- CoPdPt$_2$Cu$_{10}$ (space group #6): HSE06 hybrid DFT net magnetization 0.17 Bohr magnetons per atom
- MnFe$_2$Ni (space group #139): DFT (PBEsol) (remark: doubtful) softest optical mode frequency at q = 0 (negative if unstable) 198.0 cm⁻¹
- Ti$_5$Ga$_3$ (space group #15), neutral Ti vacancy ($\mathrm{V_{Ti}}$) (6-fold site), 32-atom host supercell, Ga-rich regime: r2SCAN meta-GGA defect formation energy 1.29 eV
- SrLiSn (space group P-6m2): r2SCAN meta-GGA average volume per atom 28.5 Å³ per atom
- Sc$_3$Ru$_3$ZnGa$_8$ (space group #160), dopants on nearby sites: HSE06 hybrid DFT (remark: doubtful: it includes the strain energy of another functional's geometry) pair binding energy (negative = bound) 0.033 eV
- Hf$_2$SnS$_4$Se$_2$ (space group #8), nanosheet, 2 monolayers: sX-LDA computed band-gap energy 1.04 eV
- TiS$_2$I$_2$ (space group #12), nanosheet, 1L nanosheet: HSE12s VBM depth below vacuum 6.43 eV
- TiFePt$_2$ (space group #123): PBEsol+DMFT highest long-lived on-site d-electron moment in the paramagnetic (PM) phase 1.821 Bohr magnetons, maximum short-time (τ = 0) d-shell moment 2.367 Bohr magnetons